MgHf3N in Pm-3m was studied in WC, where its cell volume per atom equals 17.4 A^3/atom. Within rVV10, Sn2CdS3 in I4/mmm is found to have a crystallographic density D$_{x}$ of 5.063 g cm⁻³, a mean NN distance of 2.713 angstrom, a lattice constant a of 4.126 angstrom, a lattice parameter c of 17.18 angstrom and a Cd-site bond length averaged over the 6 nearest neighbours of 2.834 angstrom. RbIF$_{6}$ in No. 166 was studied in r2SCAN meta-GGA, where its reciprocal of the direction-averaged inverse hole effective mass equals 3.511 m₀ and its median ħω of optical transitions equals 8.505 eV. Within r2SCAN meta-GGA, Pd4NiAgSn2 in P4/nmm is found to have a D(E) averaged from about 0.4 eV below to about 0.4 eV above E$_{F}$ of 0.535 states/eV per atom.